First-principles data

## TiSiO4 (P2/c), at 8 GPa
rVV10 results
remark: doubtful
hole mass (harmonic mean over directions): 1.616 m_e

## Mg2HfGeO6 (R3)
PBE results
remark: doubtful
hole mass (harmonic mean over directions): 1.721 m_e

## Ga2AlAs3 (P3m1, No. 156), in the unit cell of Ga2AlP3
r2SCAN results
hole mass (harmonic mean over directions): 0.216 m_e

## Y2HfGeO7 (Cm, No. 8)
PBE results
remark: doubtful
hole mass (harmonic mean over directions): 5.391 m_e

## Zn2SSe (P3m1, No. 156), +1% equibiaxial strain in (0001), other strain components zero
PBE+D3(BJ) results
hole mass (harmonic mean over directions): 0.340 m_e
energy relative to the unstrained cell: 1.780 meV/atom
mean in-plane stress, positive in tension: 1.313 GPa

## Mg2Zn2S3Se (Amm2, No. 38), -1% isotropic strain within the (100) plane
PW91 results
hole mass (harmonic mean over directions): 0.477 m_e

## Ba2YTaF12 (C222, No. 21), uniaxially strained by -1% along [010]
AM05 results
remark: doubtful
hole mass (harmonic mean over directions): 6.138 m_e

## Cs2Pb2Cl3I3 (Pmm2), at 1.5 GPa
PBEsol results
hole mass (harmonic mean over directions): 0.233 m_e